First-principles data

r2SCAN+rVV10 predicts that La2O2Te(101) (I4/mmm) on top of Sb2Se3(100) (Pnma) has a work of separation of 0.378 J/m², a shortest distance across of 2.94 Å and an interface dipole of -1.59 eV. r2SCAN+rVV10 gives YZn(100) (Pm-3m) on top of BaNbO3(100) (Pm-3m), lattice match 3 a work of separation of 2.26 J/m², a shortest distance across of 2.30 Å and a contact potential of 0.603 eV. r2SCAN+rVV10 gives HfMo2(110) (Fd-3m) on top of ScPtSb(110) (F-43m) (remark: this method failed a lab check: work of separation) a work of separation of 3.24 J/m². r2SCAN+rVV10 gives I41md NbP(101) on Pnnm RuP2(001) (remark: this method failed a lab check: work of separation) a work of separation of 3.25 J/m². r2SCAN+rVV10 predicts that Si3N4(10-10) (P31c) on top of Bi2In4S9(100) (P2_1/m), lattice match 2 has a work of separation of 0.828 J/m², a shortest distance across of 2.05 Å and an interface dipole of 0.224 eV. r2SCAN+rVV10 predicts that Ag(111) (Fm-3m) on top of AgAlSe2(103) (I-42d), lattice match 2 (remark: this method failed a lab check: work of separation) has a work of separation of 1.08 J/m². r2SCAN+rVV10 predicts that TiAl(110) (P4/mmm) on top of BaMg2Sb2(0001) (P-3m1) (remark: this method failed a lab check: work of separation) has a work of separation of 1.37 J/m². r2SCAN+rVV10 predicts that Fd-3m MgAl2O4(110) on Cmcm Sr2Ta2O7(010) has a work of separation of 1.25 J/m², a shortest distance across of 1.87 Å and an interface dipole of 1.19 eV. r2SCAN+rVV10 gives MnTe(10-10) (P6_3/mmc) on top of BaH2(001) (Pnma) a work of separation of 0.924 J/m², a shortest distance across of 2.00 Å and an interface dipole of 2.19 eV. r2SCAN+rVV10 predicts that P-3m1 PdTe2(0001) on P3121 BaZnO2(10-10) (remark: this method failed a lab check: work of separation) has a work of separation of 0.699 J/m². r2SCAN+rVV10 gives YIr2(110) (Fd-3m) on top of W(110) (Im-3m) a work of separation of 5.11 J/m², a shortest distance across of 2.41 Å and a contact potential of -0.493 eV. r2SCAN+rVV10 predicts that AgCl(100) (Fm-3m) on top of GeO2(100) (P4_2/mnm) has a work of separation of 0.342 J/m², a shortest distance across of 2.66 Å and an interface dipole of -0.227 eV. r2SCAN+rVV10 predicts that Th3N4(0001) (R-3m) on top of HgCdO2(11-1) (C2/m) has a work of separation of 1.18 J/m², a shortest distance across of 2.26 Å and an interface dipole of -0.0741 eV. r2SCAN+rVV10 gives BiOCl(001) (P4/nmm) on top of Ge(110) (Fd-3m), lattice match 2 a work of separation of 0.256 J/m², a shortest distance across of 3.21 Å and an interface dipole of 0.174 eV. r2SCAN+rVV10 predicts that ZnSiO3(100) (C2/c) on top of Ge2ON2(010) (Cmc2_1) has a work of separation of 2.04 J/m², a shortest distance across of 1.76 Å and an interface dipole of -0.691 eV. r2SCAN+rVV10 gives TaN(100) (Fm-3m) on top of ScRh3(100) (Pm-3m) a work of separation of 3.96 J/m², a shortest distance across of 2.31 Å and a contact potential of -1.87 eV.